A Si atom (bonded to 2 H and 2 N) of intact adsorbed SiH2(NMe2)2 on Ir(111) slab with a p(2×2) array of O adatoms in threefold fcc positions (¼ monolayer) (surface concentration Γ = 0.98 nm⁻²) was studied in r2SCAN+rVV10 (remark: at best metastable, as a reacted form is lower), where its shortest Si-H bond distance equals 1.47 Å, its maximum Si–H bond length equals 1.66 Å, its shortest Si-N bond distance equals 1.68 Å, its maximum Si–N bond length equals 1.69 Å and its height h above the top non-H atom of the adsorbate-free slab equals 2.0 Å. Within r2SCAN+rVV10, a Si atom (bonded to 2 H and 2 N, and to 2 Ni of the surface) of intact adsorbed SiH2(NEt2)2 on clean NiSi(010) (Pnma setting, b the shortest axis) (surface concentration Γ = 0.44 nm⁻²) (remark: the thin slab distorts; the surface is metastable, as it has a lower form) is found to have a shortest Si-H bond distance of 1.64 Å, a maximum Si–H bond length of 1.69 Å, a shortest Si-N bond distance of 1.70 Å, a maximum Si–N bond length of 1.91 Å, a length of the shortest bond from silicon to surface nickel of 2.23 Å and a d_max(Si–Ni_surf) of 2.29 Å.